DFT results

We ran rev-vdW-DF2 on Mn4GaGe [Cmcm] and found that its density of states within about 0.4 eV of the Fermi level is 1.113 states/eV per atom, its spin polarisation near the Fermi level is -23.96 % and its largest spin moment on one atom is 3.177 μB.
We ran r²SCAN on the Hf-Cu compound HfCu3 [Pmmn] and found that its density of states within about 0.4 eV of the Fermi level is 0.435 states/eV per atom.
We ran r²SCAN on the europium gold arsenide EuAuAs [P63/mmc] and found that its density of states within about 0.4 eV of the Fermi level is 1.483 states/eV per atom, its spin polarisation near the Fermi level is 96.12 % and its largest spin moment on one atom is 6.915 μB.
We ran r²SCAN on Bi substituting for Sb in Hf4SbAs2P [P-6m2] (1 in 4) and found that its density of states within about 0.4 eV of the Fermi level is 0.284 states/eV per atom.
When Cl substituting for O in La2BiO2 [I4/mmm] (1 in 10) is calculated with r2SCAN+rVV10 (remark: doubtful: the average over energy may be far from the value at the Fermi level itself, and can even change the other way), the density of states within about 0.4 eV of the Fermi level is 0.141 states/eV per atom.
We ran rSCAN on Na on the Ta site (Na_Ta) (3-fold site) in tantalum aluminum carbide Ta4AlC3 [P63/mmc] (doped with 12.5% sodium) and found that its density of states within about 0.4 eV of the Fermi level is 0.286 states/eV per atom.
When Ag on the vanadium site (Ag_V) (12-fold site) in vanadium sulfide V5S4 [I4/m] (substitution level 1/15) is calculated with GGA-PBEsol, the density of states within about 0.4 eV of the Fermi level is 0.660 states/eV per atom.
We ran GGA-PBEsol on the neutral Cs vacancy (V_Cs) (8-fold site) in cesium osmium oxide Cs3OsO4 [I4/mmm] (32-atom simulation cell) and found that its density of states within about 0.4 eV of the Fermi level is 0.512 states/eV per atom, its spin polarisation near the Fermi level is 43.69 %, its net spin moment of the cell is 3 μB and its largest spin moment on one atom is 0.310 μB.